amorphous In-Ga-Zn oxide (In:Ga:Zn = 5:1:3), O atom (bonded to 2 In and 2 Zn at 1.99 to 2.27 Å) (the higher in coupling of 2 such), defect-free, quenched sample 5
functional: HSE06 on r2SCAN geometries
remark: such values missed their lab check; a learned potential made the glass
quadrupole coupling C_Q of ¹⁷O: 1.85 MHz

β-Si3N4(0001) surface with 6.0 NH2/nm² and 6.0 NH/nm², reaction N-GaEt2* + NH3 → N-GaEt(NH2)* + C2H6 (co-reactant's ligand exchange; following N-H* + GaEt3 → N-GaEt2* + C2H6; the grafted Ga is bonded to one N and one NH2 of the surface), 1.50 nm² cell
functional: RPBE//r2SCAN+rVV10
remark: r2SCAN+rVV10 missed its lab check on barriers
reverse barrier (largest rise from a minimum to a saddle): 2.57 eV

monoclinic ZrO2 [P21/c], hafnium-calcium pair (Hf_Zr–Ca_Zr), charge -2
functional: r2SCAN
remark: such values missed their lab check
initial-state O 1s binding-energy shift from the perfect crystal (one atom 1.0 Å from the defect's centre): -0.72 eV
initial-state O 1s binding-energy shift from the perfect crystal (one atom 2.2 Å from the defect's centre): -0.32 eV
initial-state O 1s binding-energy shift from the perfect crystal (one atom 2.4 Å from the defect's centre): -0.81 eV
initial-state O 1s binding-energy shift from the perfect crystal (one atom 2.5 Å from the defect's centre): -0.33 eV
initial-state O 1s binding-energy shift from the perfect crystal (one atom 2.8 Å from the defect's centre): -0.33 eV
initial-state O 1s binding-energy shift from the perfect crystal (one atom 2.9 Å from the defect's centre): -0.56 eV

a-InGaZnO (In:Ga:Zn = 3:2:1), In atom (bonded to 6 O; 2.97 Å from the defect) at interstitial H (charge -1; as a hydroxyl; nearest metals Zn at 2.4 Å, Ga at 2.4 Å, Ga at 2.5 Å, Ga at 2.7 Å and In at 2.9 Å)
functional: HSE06 on r2SCAN geometries
remark: such values missed their lab check, which had only other elements; a learned potential made the glass; metals trap two of the electrons, and in HSE06 such forms are almost never as stable as charge +1; includes a lasting rearrangement of the glass
quadrupole coupling C_Q of ¹¹⁵In: 145 MHz

diffusion of the pair of substitutional W and a vacancy on Al sites along the Σ5 (310)[001] symmetric tilt grain boundary in CsCl-type IrAl
functional: PBEsol
remark: not checked against measurements
migration barrier (along [1-30]): 5.34 eV

Mn at the Σ5 (001) twist grain boundary in bcc Mo, one solute atom per 0.99 nm²
functional: r2SCAN
remark: not checked against measurements
free-surface segregation energy from a substitutional site in bulk Mo (negative if bound) (solute left where the cleavage finds it): -0.88 eV

polar Pca2₁ phase of HfO2 with 6.25 cat.% Y and 6.25 cat.% Ta, (001) film at +2% biaxial strain, one quasi-random Hf28Y2Ta2O64 cell, uniform polarization reversal with oxygen crossing the cation planes, through Pbcm
functional: r2SCAN
remark: the same calculation in r2SCAN+rVV10 missed its lab check; real films switch at far lower fields
intrinsic coercive field from the path's steepest slope (forward): 17.9 MV/cm
intrinsic coercive field from the path's steepest slope (backward): 18.0 MV/cm

gas-phase reaction CH2CCHNCH2 → CH2CCH + CH2N
functional: rev-vdW-DF2//PBE0-D3(BJ)
remark: not checked against measurements
reaction enthalpy at 298 K: 277.5 kJ/mol

α-quartz GeO2, fluorine-fluorine pair (F_O–F_O), charge +1, spin 1/2, about C1 symmetry, nucleus: Ge with 4 O at 1.73 to 1.74 Å, 3.39 Å from the atom with the most spin
functional: DD-PBE0 on HSE06 geometries
remark: this charge is never the stable one; the isotropic part lacks core polarization
isotropic ⁷³Ge hyperfine coupling a: -28.5 MHz
axial ⁷³Ge hyperfine coupling b (A∥ = a + 2b): -1.63 MHz

amorphous InGaZnO4 of low density (5.53 g/cm³), Zn atom (neighbours O at 1.90 and 1.96 Å; H at 1.55 Å; nearest metal Zn at 2.98 Å; 1.55 Å from the defect) at an O vacancy holding two H (charge 0; as two H on metals; the missing O was bonded to 3 In and 1 Ga; nearest metals Ga at 1.9 Å, In at 2.3 Å, In at 2.4 Å, In at 2.8 Å and Zn at 3.3 Å)
functional: LAK on r2SCAN geometries
remark: such values missed their lab check; a learned potential made the glass; includes a lasting rearrangement of the glass
quadrupole coupling C_Q of ⁶⁷Zn: 47.2 MHz
field-gradient asymmetry η: 0.74

SiOₓ glass (x = 1.5, simulated as Si44O66), reaction Si-O + HCl → Si-Cl + H-O of one molecule with one Si-O bond, at one 1.63 Å bond picked as typical, with the attacked Si bonded to 4 O, and the leaving O to 2 Si at an angle of 156° to the bond, in the product
functional: r2SCAN+rVV10
remark: the glass is a bond-switching model
Bader charge of the attacked Si: 3.19 e
Bader charge of the leaving O: -1.46 e
Bader charge of the molecule's Cl: -0.76 e
Bader charge of the transferred H: 0.65 e

ferroelectric o-phase (Pca21) HfO2 (001) layer between two grounded Re (0001) contacts, 8 cation planes thick, hcp Re strained to fit the film, abrupt single-domain model, polarization counted from cubic fluorite
functional: r2SCAN+rVV10
remark: not checked against measurements; the electrode is strained by up to 5.3%
out-of-plane electric field in the film (negative if it opposes the polarization): 7.7 MV/cm